Simulation summary

formula & case & functional & remark & ⁷¹Ga NMR quadrupolar coupling parameter C_Q [MHz] \\
\hline
underdense amorphous InGaZnO$_4$ of density 5.24 g/cm³ & Ga atom (bonded to 4 O at 1.83 to 1.90 Å), quenched sample no. 1, free of defects & r2SCAN with semicore states & such values missed their lab check; a learned potential made the glass & 15.3 \\
amorphous In-Ga-Zn-O (In:Ga:Zn = 1:3:2) & Ga atom (bonded to 5 O; 3.84 Å from the defect) at an O vacancy holding one H (charge +1; as H on metal; the missing O was bonded to 2 In, 1 Ga and 1 Zn; nearest metals In at 2.1 Å, In at 2.2 Å, Ga at 2.2 Å, Zn at 2.6 Å and Zn at 3.6 Å) & LAK on r2SCAN geometries & such values missed their lab check; a learned potential made the glass & -12.0 \\
amorphous Ga2O3 & Ga atom (bonded to 5 O; to 4 O without the defect; 3.61 Å from the defect) at interstitial H (charge -1; as a hydroxyl; nearest metals Ga at 2.4 Å, Ga at 2.4 Å, Ga at 2.8 Å, Ga at 3.0 Å and Ga at 3.3 Å) & HSE06 on r2SCAN geometries & such values missed their lab check; a learned potential made the glass; metals trap two of the electrons, and in HSE06 such forms are almost never as stable as charge +1; includes a lasting rearrangement of the glass & 12.7 \\
amorphous In-Ga-Zn-O (In:Ga:Zn = 1:1:2) & Ga atom (bonded to 4 O; 3.88 Å from the defect) at interstitial H (charge +1; as a hydroxyl; nearest metals In at 2.5 Å, Zn at 2.5 Å, Zn at 2.5 Å, Ga at 2.9 Å and In at 3.2 Å) & LAK on r2SCAN geometries & such values missed their lab check; a learned potential made the glass & -14.9 \\